First-principles data

| crystal | space group | theory | result |
|---|---|---|---|
| BeAs2 | C2/c | DFT-r2SCAN | mean phonon frequency (Be) 504 cm-1; mean phonon frequency (As) 185 cm-1 |
| BaPd2S4 | P21/m | DFT-r2SCAN | mean phonon frequency (Ba) 74 cm-1; mean phonon frequency (Pd) 153 cm-1; mean phonon frequency (S) 265 cm-1 |
| antimonselite (Sb2Se3) | - | r2SCAN+rVV10 | mean phonon frequency (Sb) 99 cm-1; mean phonon frequency (Se) 127 cm-1 |
| Ag3SbTe3 | R-3 | r2SCAN+rVV10 | mean phonon frequency (Ag) 76 cm-1; mean phonon frequency (Sb) 84 cm-1; mean phonon frequency (Te) 94 cm-1 |
| wurtzite CdSe | P63mc | r2SCAN+rVV10 | mean phonon frequency (Cd) 99 cm-1; mean phonon frequency (Se) 148 cm-1 |
| As2Te2S | R-3m | r2SCAN+rVV10 | mean phonon frequency (As) 119 cm-1; mean phonon frequency (Te) 102 cm-1; mean phonon frequency (S) 169 cm-1 |
| Bi3AsTe6 | R3m | r2SCAN+rVV10 | mean phonon frequency (Bi) 71 cm-1; mean phonon frequency (As) 90 cm-1; mean phonon frequency (Te) 91 cm-1 |
| KAs4O6I | P6/mmm | r2SCAN+rVV10 | mean phonon frequency (K) 88 cm-1; mean phonon frequency (As) 225 cm-1; mean phonon frequency (O) 443 cm-1; mean phonon frequency (I) 65 cm-1 |
| Rb2YPuO6 | Fm-3m | DFT-r2SCAN | mean phonon frequency (Rb) 104 cm-1; mean phonon frequency (Y) 177 cm-1; mean phonon frequency (Pu) 183 cm-1; mean phonon frequency (O) 348 cm-1 |
| ordered Ga0.5Al0.5Sb0.5As0.5 | R3m | r2SCAN+rVV10 | mean phonon frequency 190 cm-1; Debye temperature of the mean phonon frequency 365 K; widest phonon gap 90 cm-1; zero point energy 35.3 meV/atom; isochoric specific heat at 298 K 0.312 J/(g K) |
| BaNiP2O7 | P-1 | r2SCAN+U | mean phonon frequency (Ba) 99 cm-1; mean phonon frequency (Ni) 216 cm-1; mean phonon frequency (P) 639 cm-1; mean phonon frequency (O) 515 cm-1 |
| SrMgSn | Pnma | DFT-r2SCAN | mean phonon frequency (Sr) 100 cm-1; mean phonon frequency (Mg) 195 cm-1; mean phonon frequency (Sn) 98 cm-1 |
| CsSH | I4/m | r2SCAN+rVV10 | mean phonon frequency (Cs) 56 cm-1; mean phonon frequency (H) 1146 cm-1; mean phonon frequency (S) 145 cm-1 |
| Sr2LaTaN4 | Pmn21 | DFT-r2SCAN | mean phonon frequency (Sr) 144 cm-1; mean phonon frequency (La) 126 cm-1; mean phonon frequency (Ta) 178 cm-1; mean phonon frequency (N) 450 cm-1 |
| CuAlSnSe4 | I-4 | r2SCAN+rVV10 | mean phonon frequency (Cu) 117 cm-1; mean phonon frequency (Al) 309 cm-1; mean phonon frequency (Sn) 141 cm-1; mean phonon frequency (Se) 148 cm-1 |
| PdGeF6 | R-3 | DFT-r2SCAN | mean phonon frequency (Pd) 159 cm-1; mean phonon frequency (Ge) 311 cm-1; mean phonon frequency (F) 335 cm-1 |